Within r2SCAN (VASP, relaxed), B substituting for Si in plane 3 (site 2, 4 Si neighbors) at the a-Ti0.50Si0.50/Si interface, sample 22 is found to have a dopant segregation energy referenced to the bulk of -0.377 eV, an electron Schottky barrier shift Δφ_Bn of 0.624 eV and a volume expansion caused by the dopant of -10.3 Å^3.
oxygen adsorbed on +6%-strained Ir(111) with a subsurface Pd layer was studied in PET-MAD (a learned potential), where its adsorption energy of oxygen at a coverage of 1/4 ML equals -4.09 eV, its incremental adsorption energy of O from 1/4 to 1/2 ML coverage equals -2.86 eV, its adsorption energy of oxygen on increasing the coverage from 1/2 to 1 ML equals -1.95 eV and its wavenumber of the perpendicular mode of adsorbed O at 1/4 ML equals 368 1/cm.
a Σ27(115) grain boundary in Cu with Si in hole 1 and H in hole 2 was studied in r2SCAN (our DFT code, relaxing), where its average segregation energy per defect equals 0.0619 eV, its specific grain-boundary energy equals 0.923 J/m2, its excess volume equals 1.07 Å and its grain boundary specific resistivity equals 0.4199 fΩ m².
the Σ13(320) boundary of Cu with S segregated to both interstitial position 1 and the spacious substitutional site was studied in r2SCAN (our DFT code, on a learned potential's structure, mesh ang: 32), where its average segregation energy per defect equals -1.09 eV.
substitutional P on Si site 3 (2 Ti, 1 Ge and 2 Si neighbors) in plane 1 of the amorphous Ti0.62(Si,Ge)0.38/Si0.5Ge0.5 interface (sample 1) was studied in r2SCAN (VASP, relaxed), where its dopant segregation energy referenced to the bulk equals -1.22 eV, its electron Schottky barrier shift Δφ_Bn equals -0.190 eV and its volume expansion caused by the dopant equals -1.94 Å^3.
Within PET-MAD (a learned potential, unrelaxed), an amorphous Ti0.50Si0.50 contact on Si (sample 10) with P in place of the Si atom at site 1 in the film (adjacent to 1 Ti and 3 Si) is found to have a dopant segregation energy referenced to the bulk of -0.129 eV.
the O-decorated (10-12) grain boundary of Ru (interstitial site no. 1) was studied in PET-MAD (a learned potential), where its average segregation energy per defect equals -1.70 eV and its excess volume equals 0.498 Å.
Within r²SCAN, substitutional Sb on Ge site 3 of plane 4, with 1 Ge and 3 Si nearest neighbors, in sample 6 of an amorphous Ti0.50(Si,Ge)0.50 contact to Si0.5Ge0.5 is found to have a volume expansion caused by the dopant of 7.87 Å^3, an energy remaining after the dopant is removed of 0.0028 eV and an absolute residual ΔV after dopant removal of 0.31 Å^3.
a Σ13(320) Cu grain boundary with C at interstitial site 1, O at interstitial site 3 and substitutional C at the spacious site in a 2-fold supercell was studied in PET-MAD (a learned potential), where its average segregation energy per defect equals -0.503 eV and its excess volume equals 0.695 Å.
chemisorbed O on 1 ML Mg/Pt(111) strained by +6% was studied in PET-MAD (a learned potential), where its adsorption energy of oxygen at a coverage of 1/4 ML equals -5.24 eV, its incremental adsorption energy of O from 1/4 to 1/2 ML coverage equals -4.92 eV, its adsorption energy of oxygen on increasing the coverage from 1/2 to 1 ML equals -3.24 eV and its wavenumber of the perpendicular mode of adsorbed O at 1/4 ML equals 411 1/cm.
the Si(110)/SiO2 interface (model A, +3.2% strain) with C hopping along the O–Si⁴⁺–O segment around site 8 (Si–O–Si bond angles: 129°, 153°) was studied in r2SCAN (VASP, relaxed, arrangements: 3, test path: True), where its final-state energy relative to the initial state of the hop equals -0.284 eV and its migration energy equals 2.31 eV.
a Σ5(210) grain boundary in Ir was studied in r2SCAN (our DFT code, on a learned potential's structure), where its grain boundary specific resistivity equals 0.4481 fΩ m².
a Σ27(115) grain boundary in Cu, second form, with C in hole 1 and C for its roomy atom, in a 2-fold cell was studied in PET-MAD (a learned potential), where its average segregation energy per defect equals -0.748 eV, its specific grain-boundary energy equals 0.0775 J/m2 and its excess volume equals 0.859 Å.
Within PET-MAD (a learned potential, unrelaxed), the Se-for-Ge substitution at site 3 in plane 3 of the a-Ti0.62(Si,Ge)0.38-on-Si0.5Ge0.5 contact (coordination 1 Ti + 1 Ge + 2 Si, sample 3) is found to have a dopant segregation energy referenced to the bulk of -1.51 eV.
Sn substituting for Si in plane 4 (site 1, 4 Si neighbors) at the a-Hf0.50Si0.50/Si interface, sample 4 was studied in a tunnelling model on r2SCAN (VASP, relaxed, force limit: 0.01), where its log10 of the specific contact resistivity in Ω·cm² equals -9.33.
Within PET-MAD (a learned potential), the Li diffusion step along Si(0)–Si(II)–O at the model A (001) Si–SiO2 interface strained by +6.0% (entry 20, 2.36 Å Si–Si bond, 139° Si–O–Si angle, total charge +1) is found to have a final-state energy relative to the initial state of the hop of -0.757 eV and a migration energy of 0.123 eV.